Computed values

crystal & space group & theory & result \\
\hline
RbCuTiTe$_{2}$Se & P2$_{1}$/m & r²SCAN+rVV10 & magnetisation 0.006 T; spin polarisation at Fermi level 45 % \\
NiSc$_{2}$B$_{4}$O$_{10}$ & P2$_{1}$/c & r²SCAN+U & magnetisation 0.17 T \\
Cr$_{3}$B$_{2}$ & P4/mbm & r2SCAN & magnetisation 0.088 T; spin polarisation at Fermi level -5 % \\
TiCrAs & P-62m & r2SCAN & magnetisation 0.55 T; spin polarisation at Fermi level 51 % \\
EuGe & Cmcm & r2SCAN & magnetisation 1.60 T; spin polarisation at Fermi level 82 % \\
EuMgZn & P-62m & r2SCAN & magnetisation 1.20 T; spin polarisation at Fermi level 26 % \\
Y2Nb4Ga3C3 & C2/c & r2SCAN & magnetisation 0.039 T; spin polarisation at Fermi level 12 % \\
Ti$_{2}$CBi & R-3m & r2SCAN & magnetisation 0.059 T; spin polarisation at Fermi level 14 % \\
Cr2MnRu & Pmmm & r2SCAN & magnetisation 0.67 T; spin polarisation at Fermi level 86 % \\
Y$_{4}$Si$_{2}$C & C2/m & r2SCAN & magnetisation 0.16 T; spin polarisation at Fermi level 52 % \\
CsKMoF$_{6}$ & P-31c & r²SCAN+U & magnetisation 0.11 T \\
Ti5MoGa2 & P-4m2 & r2SCAN & magnetisation 0.20 T; spin polarisation at Fermi level 18 % \\